Calculated properties

When Mg5PbNb2Ir8 in #123 (long dopant–dopant distance) is calculated with LDA (remark: doubtful: the average over energy may be far from the value at the Fermi level itself, and can even change the other way), the density of states within about 0.4 eV of the Fermi level is 0.426 states/eV per atom.
When the (100) surface of Ca2Sc2Sb2P in I4/mmm (7.2 Å film) is calculated with HSE06, the calculated band gap is 0.0 eV.
When a (110)-oriented Pt2Ni8Ga surface in #12 (slab thickness = 3.5 Å) is calculated with HSE06, the density of states within about 0.2 eV of the Fermi level is 0.296 states/eV per atom, the spin polarisation near the Fermi level is -1.18 % and the largest spin moment on one atom is 1.020 μB.
We ran HSE06 on a (11-20)-oriented Sc4PtNi2Au surface in #166 (slab thickness = 11.4 Å) and found that its calculated band gap is 0.0 eV.
When a (100)-oriented Rh8Pd surface in #139 (slab thickness = 8.0 Å) is calculated with HSE06, the density of states within about 0.2 eV of the Fermi level is 0.901 states/eV per atom.
When Y6PtTe3S2 in #12 is calculated with HSE06, the density of states within about 0.4 eV of the Fermi level is 0.327 states/eV per atom.
We ran r2SCAN on the point defect Te_At (site 2 of 3) in ordered K0.8Na0.2At in #166 (1 out of 15) and found that its net spin moment of the cell is 1 μB and its largest spin moment on one atom is 0.745 μB.
When the point defect S_Pt⁰ (next to 3 S and 3 Se) in SnPt3S4Se4 in #8 (relative to the pure elements, supercell of 36 atoms) is calculated with PET-MAD-S 1.6+D3(BJ) (machine-learned potential), the formation energy is 2.6 eV.